First-principles data

K<sub>4</sub>ZnSb<sub>2</sub> (R-3m, No. 166); r2SCAN; formation energy from the elements: -0.57 eV atom⁻¹
Sb<sub>4</sub>TeSe<sub>3</sub>Br<sub>4</sub> (P3m1, No. 156); MACE-MPA-0+D3(BJ) (machine-learned potential); formation energy from the elements: -0.54 eV atom⁻¹
Na2Li2V4SeS7 (Cm); HSE06; formation energy from the elements: -1.20 eV atom⁻¹
Rb2CuAuI2Br4 (Fmmm); r2SCAN; formation energy from the elements: -1.08 eV atom⁻¹
TiAg<sub>2</sub> (P6/mmm, No. 191); PBEsol; formation energy from the elements: 0.04 eV atom⁻¹
cubic Laves phase LaIr<sub>2</sub>; LDA (remark: doubtful: it includes the strain energy of another functional's geometry); formation energy from the elements: -0.67 eV atom⁻¹
Nb6Mo5Ti (Immm); PBEsol; formation energy from the elements: -0.11 eV atom⁻¹
Pt2AuZn3 (P4/mmm); HSE06 (remark: doubtful: it includes the strain energy of another functional's geometry); formation energy from the elements: -0.56 eV atom⁻¹
SnGeC4Si2 (I-4); RPA@r²SCAN; formation energy from the elements: 0.09 eV atom⁻¹
Fe2In3GaSe8 (C2); PBEsol; formation energy from the elements: -0.36 eV atom⁻¹
Ti<sub>3</sub>Pt<sub>2</sub>NiSi<sub>3</sub> (Imm2, No. 44); SevenNet-l3i5+D3(BJ) (machine-learned potential); formation energy from the elements: -0.93 eV atom⁻¹
TaPtCuZn (F-43m); PBEsol; formation energy from the elements: -0.31 eV atom⁻¹
Sr2ZnP2 (Ibam); AM05 (remark: doubtful: it includes the strain energy of another functional's geometry); formation energy from the elements: -0.99 eV atom⁻¹
PtOF2 (Pca21), sheet, 1 layer; r²SCAN+D3(BJ); formation energy from the elements: -1.05 eV atom⁻¹
Co<sub>3</sub>AgCu<sub>2</sub> (P3m1, No. 156); PET-OMat-S (machine-learned potential); formation energy from the elements: 0.22 eV atom⁻¹
Ba<sub>2</sub>Cu<sub>3</sub>O<sub>5</sub> (Immm, No. 71); r²SCAN+rVV10; formation energy from the elements: -1.64 eV atom⁻¹